Computed values

Cs1 F2 H1 O6 S2 in C2/c
functional: r2SCAN
field gradient Vzz (F): 24.1 ×10²¹ V/m²
field gradient's asymmetry (F): 0.01

Ag4 La5 Zn1 in P4/mmm
functional: r2SCAN
electrons per atom (filled shells, Zn 3d): 9.9
band centre from the Fermi level (filled shells, Zn 3d): -7.15 eV

C15H18INO in P-1
functional: HSE06
computed least direct gap: 4.04 eV
computed band gap with spin-orbit coupling: 4.02 eV
computed least direct gap with spin-orbit coupling: 4.05 eV

Cu2 Ru1 Sc2 in I4/mmm
functional: r2SCAN
resistivity times mean free path along worst axis: 15.0 ×10⁻¹⁶ Ω m²